Computed values

We ran B3LYP-D4/C-PCM on the In-P hydrolysis step in acidic wet etching of InP (modeled by the In(OH)2(H2O)-PH2 cluster) with aqueous H3O⁺ (1 M etchant, +3 explicit H2O, hydrolytic cleavage) (remark: this method missed its lab check; the metal has fewer neighbors than in many solids, so may react far more easily than its film; the metal may hold too few waters; ωB97M-V's barriers on metals are below measured ones) and found that its G(top) − G(bottom) at 25 °C for the two points that set the ωB97M-V barrier is 85.7 kJ/mol.
We ran PBEsol on r2SCAN geometries on the intrinsic-type stacking fault on the (111) plane of GaSb (F-43m, cubic) (biaxially stretched by 2% in the plane) (remark: not checked against measurements) and found that its fault energy per unit area is 57.4 mJ/m².
We ran rev-vdW-DF2 on W(NtBu)2(NMe2)2 adsorbed on bare cubic TaN(100), distorted (adsorbed as the whole molecule, 0.65 per square nanometre) (remark: the thin slab distorts; the surface is metastable, as it has a lower form; at best metastable, as a reacted form is lower in r2SCAN+rVV10; a bond of the surface opens) and found that its closest bonding distance of adsorbate W to surface N is 1.95 Å.
We ran ωB97M-V//ωB97X-D3(BJ) on the gas-phase dissociative electron attachment e⁻ + iPrNH2 → CH3CH(CH2)NH2 + H⁻ (parent molecule: isopropylamine) (remark: not checked against measurements) and found that its thermochemical threshold Eth(0 K) is 3.56 eV.
When an antimony atom occupying a boron lattice site (SbB) in zinc blende BAs (zero net charge) is calculated with r2SCAN (remark: rough, as its electronic state depends on the k-points), the dNN(Sb–As) is 2.52 Å and the antimony–arsenic separation for the 2nd through 4th closest neighboring arsenic atoms is 2.54 Å.
We ran LAK on r2SCAN geometries on an In atom (bonded to 6 O at 2.02 to 2.37 Å) in In-Ga-Zn oxide (amorphous, 1:3:6 metal atomic ratio) (defect-free, melt-quenched sample 3) (remark: such values missed their lab check, which had only other elements; a learned potential made the glass) and found that its nuclear quadrupole interaction constant C_Q(¹¹⁵In) is -297 MHz.
When Si3Ge (P-4m2) with a substitutional As concentration of 7.5×10²⁰/cm³ (6.25% of Ge lattice sites) (ordered alloy supercell, periodic charge-neutral doping, pristine r2SCAN lattice constants, SOC not included) is calculated with TASK on r2SCAN geometries (remark: the same calculation in HSE06 missed its lab check), the calculated doping-induced band gap change between the host-like band edges is -0.077 eV.
When the reaction ZrCl2* + F* + HCl(g) → ZrCl3* + HF(g) at a top Zr atom (originally bonded to 6 F) on β-ZrF4(-111) surface (periodic surface cell, 1.80 nm² in area) is calculated with r2SCAN+rVV10 (remark: not checked against measurements; a state may be metastable), the ligand-uptake reaction energy is 0.49 eV.
We ran ωB97X-D3(BJ) on gaseous W(CO)4(OH2)⁺ (doublet, cation of: aquatetracarbonyltungsten) and found that its charge on the W atom from Hirshfeld population analysis (HPA) is 0.34 e, its lowest Hirshfeld charge on any carbonyl ligand is 0.06 e, its highest sum of the C and O Hirshfeld charges within one carbonyl ligand is 0.09 e, its Hirshfeld charge on the aqua ligand is 0.36 e, its Hirshfeld spin density on W is 0.64 and its lowest integrated Hirshfeld spin density on a single carbonyl ligand is 0.01.
When the gas-phase dissociative ionization e⁻ + MoO2(OMe) → MoO(OMe) + O⁺ + 2 e⁻ is calculated with CCSD(T)//ωB97X-D3(BJ) (remark: not checked against measurements; a large triples correction), the thermochemical threshold Eth(0 K) is 19.91 eV.
When the gas-phase reaction GaH2(OtBu) → GaH2 + OtBu is calculated with a collision-limit estimate on r2SCAN-D4//PBE0-D3(BJ) (remark: not checked against measurements), the log10 k∞ (s⁻¹), upper bound, 200 °C is -23.0, the log10 k∞ (s⁻¹), upper bound, 300 °C is -15.7 and the log10 k∞ (s⁻¹), upper bound, 400 °C is -10.7.
When perovskite BaTiO3 with 2 Ca for Ba in 8 formula units (one quasi-random cell, stress-free, space group P4mm, pseudocubic axes a ≤ b ≤ c) is calculated with PBEsol on r2SCAN+rVV10 geometries (remark: not checked against measurements), the average Born effective charge of Ca along the a axis is 2.57 e, the average Z*bb(Ca) is 2.57 e, the mean Z*cc(Ca) is 2.59 e, the average Born effective charge of Ba along the a axis is 2.73 e, the average Z*bb(Ba) is 2.73 e and the mean Z*cc(Ba) is 2.87 e.
We ran LAK on L12 Al3Li (r2SCAN-relaxed structure) and found that its product of bulk resistivity and electron mean free path, ρ₀λ, for constant mean free path is 8.34 ×10⁻¹⁶ Ω m².
We ran r2SCAN on an O atom (bonded to 2 In and 1 Ga; 2.55 Å from the defect) at an O vacancy holding one H (charge +1; as H on metal; the missing O was bonded to 2 In and 1 Ga; nearest metals Ga at 1.7 Å, In at 2.1 Å, Zn at 3.3 Å, In at 3.4 Å and In at 3.6 Å) in amorphous InGaZnO4 of low density (4.75 g/cm³) (remark: such values missed their lab check; a learned potential made the glass; includes a lasting rearrangement of the glass) and found that its ¹⁷O quadrupole coupling constant (C_Q) is 6.16 MHz and its η (EFG) is 0.04.
We ran HSE06 on F on O's site in amorphous In-Ga-Zn oxide (In:Ga:Zn = 1:3:2) (at an O site originally bonded to Ga at 1.84 Å, Zn at 1.98 Å, Ga at 2.01 Å, Zn at 2.16 Å) (remark: a learned potential made the glass; not checked against measurements; one site in one model) and found that its (1-/1+) CTL below the CBM is -0.53 eV.
When hydrogen transfer to the surface (SiH2Cl2* → SiHCl2* + H*) on Si-terminated CoSi2(111) with an initial Si adatom density of 16.1 nm⁻² (slab area 1.12 × 10⁻¹⁴ cm² per cell) is calculated with RPBE//rev-vdW-DF2 (remark: not checked against measurements), the reaction energy for separately adsorbed reactants and products is -0.66 eV.
When BF3 on hydroxylated anatase TiO2(001) with 4.7 terminal OH per nm² (adsorbed as the whole molecule, 0.78 per square nanometre) is calculated with r2SCAN+rVV10 (remark: the real surface's reconstruction is left out), the closest bonding distance of adsorbate B to surface O is 1.55 Å, the shortest O-H···F hydrogen bond length, from surface H to acceptor F is 1.80 Å and the largest B-F bond length change, adsorbed minus free molecule is 0.086 Å.
When gaseous MoCl3 is calculated with ωB97X-D3(BJ), the permanent electric dipole moment (μ) is 0.00 D.
We ran transition-state theory with Eckart tunneling on PBE0-D3(BJ)//ωB97X-D3(BJ) on the gas-phase proton-transfer reaction IrF6 + HCOOH → Ir(HCOO)F5 + HF (remark: the same calculation in ωB97M-V missed its lab check on rates; strong spin-orbit coupling is left out) and found that its log10 k at 100 °C (high-pressure limit, k in cm³ molecule⁻¹ s⁻¹) is -33.2, its log10 k at 200 °C (high-pressure limit, k in cm³ molecule⁻¹ s⁻¹) is -28.7, its log10 k at 300 °C (high-pressure limit, k in cm³ molecule⁻¹ s⁻¹) is -25.8 and its log10 k at 400 °C (high-pressure limit, k in cm³ molecule⁻¹ s⁻¹) is -23.7.
We ran transition-state theory on HSE06-D3(BJ)//r2SCAN+rVV10 on bis(ethylcyclopentadienyl)ruthenium adsorbed on a full inhibitor layer of butylphosphonic acid (bound by BuPO3H2 + OH* → PC4H10O3* + H2O; 5.4 per nm²), less one molecule per cell, on amorphous Al2O3 with 7.2 OH per nm² (1.11 nm² cell) (remark: not checked against measurements; one patch of a glass that a learned potential made; the reference layer relaxed to a lower form; the slab has a lower form; with estimated vibrations) and found that its Arrhenius E_des for intact molecular desorption at 250 °C is 0.70 eV, its lg(k_des/s⁻¹), molecular desorption, T = 150 °C is 9.9, its lg(k_des/s⁻¹), molecular desorption, T = 250 °C is 11.5 and its lg(k_des/s⁻¹), molecular desorption, T = 350 °C is 12.6.
We ran HSE06 (partly with r2SCAN force constants) + T-matrix and Boltzmann transport on a hydrogen atom occupying a nitrogen lattice site (HN) in w-AlN (1×10²⁰ defects per cm³, -1 charge state, spin 1/2, H relaxed to an interstitial-like position next to its vacated site, excluding scattering by free carriers) (remark: the same calculation in r2SCAN missed its lab check on dopants that give free carriers; the defect's scattering is probably a little low; leaves out scattering by the defect's spin or reorientation; the change in the bonds probably reaches beyond the atoms calculated; from a small supercell, whose images affect the defect strongly; rough, as a distortion around the defect is nearly unstable) and found that its mean inverse phonon lifetime at 2 THz from defect-induced force-constant changes alone is 14 ns⁻¹, its mean inverse phonon lifetime at 3 THz from defect-induced force-constant changes alone is 330 ns⁻¹, its mean inverse phonon lifetime at 4 THz from defect-induced force-constant changes alone is 210 ns⁻¹, its mean inverse phonon lifetime at 6 THz from defect-induced force-constant changes alone is 160 ns⁻¹, its mean inverse phonon lifetime at 8 THz from defect-induced force-constant changes alone is 110 ns⁻¹ and its mean inverse phonon lifetime at 12 THz from defect-induced force-constant changes alone is 150 ns⁻¹.
We ran ωB97M-V//ωB97X-D3(BJ) on the gas-phase dissociative ionization e⁻ + InMe2(tBu) → InMe(tBu)⁺ + CH3 + 2 e⁻ (remark: not checked against measurements) and found that its thermochemical threshold Eth(0 K) is 8.34 eV.
We ran ωB97M-V without VV10//ωB97X-D3(BJ) on gaseous BeF2 (name: beryllium difluoride) and found that its magnitude of the dipole moment is 0.00 D.
When an S atom (bonded to 3 Ir of the surface) of adsorbed atomic S on clean Ir(111) (θ = 0.98 nm⁻²) is calculated with PBEsol ΔSCF on r2SCAN+rVV10 geometries, the Fermi-referenced S 2p3/2 XPS binding energy calibrated to a single measured peak is 162.18 eV.